We ran DFT-LDA on Hf₀.₅Zr₀.₅O₂ (polar orthorhombic Pca2₁) doped with Mg on 3.12% of the cation sublattice and charge-balanced by vacancies on 1.56% of O sites (one Zr₁₆Hf₁₅MgO₆₃ quasi-random supercell as a single-domain (001) film, equibiaxial strain of +2%, Voigt axes set with 1 on the long axis and 3 on the polarization vector counted from the fluorite structure) (remark: not checked against measurements) and found that its piezoelectric constant e33 is -2.01 C/m², its piezoelectric constant e31 is -2.07 C/m², its piezoelectric constant e32 is -1.69 C/m², its piezoelectric constant e15 is -0.40 C/m² and its piezoelectric constant e24 is 0.57 C/m².
When titanium-doped ZrO₂ in the polar Pca2_1 phase, Ti on 12.5% of cation sites (one Zr₂₈Ti₄O₆₄ quasi-random supercell as a single-domain (111) film, equibiaxial strain of +2%, Voigt axes set with 1 on the long axis and 3 on the polarization vector counted from the fluorite structure) is calculated with DFT (PBEsol) (remark: not checked against measurements), the piezoelectric constant e33 is -3.12 C/m², the piezoelectric constant e31 is -4.45 C/m², the piezoelectric constant e32 is -3.53 C/m², the piezoelectric constant e15 is -0.56 C/m² and the piezoelectric constant e24 is 0.75 C/m².
We ran HSE06 hybrid DFT on polar orthorhombic HfO₂ (space group Pca2_1) with 6.25% of the cations replaced by Mg and 12.5% by Ta (σ = 0, Hf₂₆Ta₄Mg₂O₆₄ SQS (one configuration), monodomain, direction 1 = longest axis, direction 3 = +P defined from the fluorite structure) (remark: not checked against measurements) and found that its piezoelectric constant e33 is -1.46 C/m², its piezoelectric constant e31 is -2.56 C/m², its piezoelectric constant e32 is -1.57 C/m², its piezoelectric constant e15 is -0.40 C/m² and its piezoelectric constant e24 is 0.49 C/m².
We ran r2SCAN meta-GGA on wurtzite ZnO with Na on 4.17% of the cation sites and compensating vacancies on 2.08% of the O sites (fully relaxed, single Zn₄₆Na₂O₄₇ SQS, single domain) (remark: not checked against measurements) and found that its piezoelectric constant e33 is 1.25 C/m², its piezoelectric constant e31 is -0.61 C/m², its piezoelectric constant e15 is -0.47 C/m² and its piezoelectric constant e31,f of a clamped film is -1.28 C/m².
We ran DFT (PBEsol) on polar orthorhombic Hf₀.₅Zr₀.₅O₂ (space group Pca2_1) with 12.5% of the cations replaced by Y and 12.5% by Ta (σ = 0, Hf₁₂Zr₁₂Y₄Ta₄O₆₄ SQS (one configuration), monodomain, direction 1 = longest axis, direction 3 = +P defined from the fluorite structure) (remark: not checked against measurements) and found that its piezoelectric constant e33 is -1.55 C/m², its piezoelectric constant e31 is -1.78 C/m², its piezoelectric constant e32 is -1.59 C/m², its piezoelectric constant e15 is -0.27 C/m² and its piezoelectric constant e24 is 0.75 C/m².
We ran DFT (PBEsol) on ZrO₂ (polar orthorhombic Pca2₁) doped with Ba on 6.25% of the cation sublattice and charge-balanced by vacancies on 3.12% of O sites (one Zr₃₀Ba₂O₆₂ quasi-random supercell as a single-domain (001) film, equibiaxial strain of 0%, Voigt axes set with 1 on the long axis and 3 on the polarization vector counted from the fluorite structure) (remark: not checked against measurements) and found that its piezoelectric constant e33 is -1.67 C/m², its piezoelectric constant e31 is -1.50 C/m², its piezoelectric constant e32 is -2.24 C/m², its piezoelectric constant e15 is -0.35 C/m² and its piezoelectric constant e24 is 0.55 C/m².
When indium-doped wurtzite GaN (8.33% of cation sites) ((0001) monodomain film, in-plane biaxial strain +2%, a single quasi-random Ga₄₄In₄N₄₈ configuration) is calculated with DFT (PBEsol) (remark: not checked against measurements), the piezoelectric constant e33 is 1.03 C/m², the piezoelectric constant e31 is -0.25 C/m², the piezoelectric constant e15 is -0.20 C/m² and the piezoelectric constant e31,f of a clamped film is -0.53 C/m².
When wurtzite-type GaN with magnesium substituted on 16.7% and silicon on 16.7% of the cation sites ((0001) monodomain film, in-plane biaxial strain 0%, a single quasi-random Ga₃₂Mg₈Si₈N₄₈ configuration) is calculated with r2SCAN meta-GGA (remark: not checked against measurements), the piezoelectric constant e33 is 0.85 C/m², the piezoelectric constant e31 is -0.42 C/m², the piezoelectric constant e15 is -0.28 C/m² and the piezoelectric constant e31,f of a clamped film is -0.65 C/m².
When the ferroelectric orthorhombic phase of HfO₂ with 75% Zr on cation sites, the dopants filling neighbouring cation layers perpendicular to [010] one after another (mechanically free, Zr₂₄Hf₈O₆₄ cell, monodomain, long axis as 1, polarization as 3, sign of P taken from the fluorite reference) is calculated with r²SCAN+rVV10 (remark: not checked against measurements), the piezoelectric constant e33 is -1.60 C/m², the piezoelectric constant e31 is -1.64 C/m², the piezoelectric constant e32 is -1.78 C/m², the piezoelectric constant e15 is -0.25 C/m² and the piezoelectric constant e24 is 0.70 C/m².
When HfO₂ (polar orthorhombic Pca2₁) doped with Ba on 3.12% of the cation sublattice and charge-balanced by vacancies on 1.56% of O sites (one Hf₃₁BaO₆₃ quasi-random supercell as a single-domain (001) film, equibiaxial strain of 0%, Voigt axes set with 1 on the long axis and 3 on the polarization vector counted from the fluorite structure) is calculated with r2SCAN meta-GGA (remark: not checked against measurements), the piezoelectric constant e33 is -1.29 C/m², the piezoelectric constant e31 is -1.88 C/m², the piezoelectric constant e32 is -1.62 C/m², the piezoelectric constant e15 is -0.33 C/m² and the piezoelectric constant e24 is 0.53 C/m².
We ran DFT-LDA on Hf₀.₅Zr₀.₅O₂ (polar orthorhombic Pca2₁) doped with Be on 3.12% of the cation sublattice and charge-balanced by vacancies on 1.56% of O sites (one Zr₁₆Hf₁₅BeO₆₃ quasi-random supercell as a single-domain (001) film, equibiaxial strain of -2%, Voigt axes set with 1 on the long axis and 3 on the polarization vector counted from the fluorite structure) (remark: not checked against measurements; functionals disagree widely) and found that its piezoelectric constant e33 is -1.34 C/m².
We ran r2SCAN meta-GGA on polar orthorhombic (Pca21) ZrO2 with N on 3.12% of the anion sites and F on 3.12% of the anion sites (stress-free, Zr32O60N2F2 cell, single domain, axis 1 the long one and 3 along the polarization as counted from fluorite) (remark: not checked against measurements) and found that its piezoelectric constant e33 is -1.18 C/m², its piezoelectric constant e31 is -1.79 C/m², its piezoelectric constant e32 is -1.73 C/m², its piezoelectric constant e15 is -0.31 C/m² and its piezoelectric constant e24 is 0.66 C/m².
When polar orthorhombic (Pca21) Hf0.5Zr0.5O2 with La on 6.25% of the cation sites and Ta on 6.25% of the cation sites (stress-free, one quasi-random Hf14Zr14La2Ta2O64 cell, single domain, axis 1 the long one and 3 along the polarization as counted from fluorite) is calculated with DFT-LDA (remark: not checked against measurements), the piezoelectric constant e33 is -1.78 C/m², the piezoelectric constant e31 is -1.38 C/m², the piezoelectric constant e32 is -1.47 C/m², the piezoelectric constant e15 is -0.17 C/m² and the piezoelectric constant e24 is 0.79 C/m².
When carbon-doped ZrO₂ in the polar Pca2_1 phase, C on 3.12% of cation sites (σ = 0, Zr₃₁CO₆₄ SQS (one configuration), monodomain, direction 1 = longest axis, direction 3 = +P defined from the fluorite structure) is calculated with HSE06 hybrid DFT (remark: not checked against measurements), the piezoelectric constant e33 is -1.06 C/m², the piezoelectric constant e31 is -1.81 C/m², the piezoelectric constant e32 is -1.58 C/m², the piezoelectric constant e15 is -0.31 C/m² and the piezoelectric constant e24 is 0.52 C/m².
We ran DFT (PBEsol) on lutetium-doped wurtzite GaN (25% of cation sites) (fully relaxed, single Ga₃₆Lu₁₂N₄₈ SQS, single domain) (remark: not checked against measurements) and found that its piezoelectric constant e33 is 1.48 C/m², its piezoelectric constant e31 is -0.54 C/m², its piezoelectric constant e15 is -0.28 C/m² and its piezoelectric constant e31,f of a clamped film is -1.22 C/m².
When magnesium-doped wurtzite BeO (8.33% of cation sites) (fully relaxed, single Be₄₄Mg₄O₄₈ SQS, single domain) is calculated with r²SCAN+rVV10 (remark: not checked against measurements), the piezoelectric constant e33 is 0.72 C/m², the piezoelectric constant e31 is -0.31 C/m², the piezoelectric constant e15 is -0.10 C/m² and the piezoelectric constant e31,f of a clamped film is -0.49 C/m².
When wurtzite GaN with Mg on 12.5% of the cation sites and compensating vacancies on 4.17% of the N sites (fully relaxed, single Ga₄₂Mg₆N₄₆ SQS, single domain) is calculated with r²SCAN+rVV10 (remark: not checked against measurements), the piezoelectric constant e33 is 1.04 C/m², the piezoelectric constant e31 is -0.50 C/m², the piezoelectric constant e15 is -0.34 C/m² and the piezoelectric constant e31,f of a clamped film is -0.80 C/m².
When wurtzite-type AlN with calcium substituted on 25% and zirconium on 25% of the cation sites (fully relaxed, single Al₂₄Ca₁₂Zr₁₂N₄₈ SQS, single domain) is calculated with r²SCAN+rVV10 (remark: not checked against measurements), the piezoelectric constant e33 is 2.88 C/m², the piezoelectric constant e31 is -0.50 C/m², the piezoelectric constant e15 is -0.30 C/m² and the piezoelectric constant e31,f of a clamped film is -2.60 C/m².
When wurtzite-type AlN with magnesium substituted on 8.33% and silicon on 8.33% of the cation sites ((0001) monodomain film, in-plane biaxial strain -2%, a single quasi-random Al₄₀Mg₄Si₄N₄₈ configuration) is calculated with DFT (PBEsol) (remark: not checked against measurements), the piezoelectric constant e33 is 1.20 C/m², the piezoelectric constant e31 is -0.74 C/m², the piezoelectric constant e15 is -0.49 C/m² and the piezoelectric constant e31,f of a clamped film is -1.08 C/m².
When polar orthorhombic HfO₂ (space group Pca2_1) with 6.25% of the cations replaced by Al and 6.25% by Ta (σ = 0, Hf₂₈Al₂Ta₂O₆₄ SQS (one configuration), monodomain, direction 1 = longest axis, direction 3 = +P defined from the fluorite structure) is calculated with HSE06 hybrid DFT (remark: not checked against measurements), the piezoelectric constant e33 is -1.66 C/m², the piezoelectric constant e31 is -3.00 C/m², the piezoelectric constant e32 is -1.70 C/m², the piezoelectric constant e15 is -0.58 C/m² and the piezoelectric constant e24 is 0.57 C/m².
When boron-doped wurtzite GaN (16.7% of cation sites) ((0001) monodomain film, in-plane biaxial strain +1%, a single quasi-random Ga₄₀B₈N₄₈ configuration) is calculated with r2SCAN meta-GGA (remark: not checked against measurements; linear only in small strains; functionals disagree widely), the piezoelectric constant e33 is 0.01 C/m².
We ran r2SCAN meta-GGA on polar orthorhombic HfO₂ (space group Pca2_1) with 3.12% of the cations replaced by Sc and 3.12% by Nb (σ = 0, Hf₃₀ScNbO₆₄ SQS (one configuration), monodomain, direction 1 = longest axis, direction 3 = +P defined from the fluorite structure) (remark: not checked against measurements) and found that its piezoelectric constant e33 is -1.28 C/m², its piezoelectric constant e31 is -1.97 C/m², its piezoelectric constant e32 is -1.51 C/m², its piezoelectric constant e15 is -0.32 C/m² and its piezoelectric constant e24 is 0.64 C/m².
We ran r2SCAN meta-GGA on polar orthorhombic (Pca21) ZrO2 with Y on 12.5% of the cation sites and compensating vacancies on 3.12% of the O sites, with the dopants filling adjacent cation planes in turn, normal to the polar phase's b axis (stress-free, Zr28Y4O62 cell, single domain, axis 1 the long one and 3 along the polarization as counted from fluorite) (remark: not checked against measurements; the polar phase is strongly distorted; functionals disagree widely) and found that its piezoelectric constant e33 is -0.39 C/m².
When wurtzite GaN with Gd on 8.33% of the cation sites (stress-free, one quasi-random Ga44Gd4N48 cell, single domain) is calculated with r²SCAN+rVV10 (remark: not checked against measurements), the piezoelectric constant e33 is 1.04 C/m², the piezoelectric constant e31 is -0.50 C/m², the piezoelectric constant e15 is -0.32 C/m² and the piezoelectric constant e31,f of a clamped film is -0.83 C/m².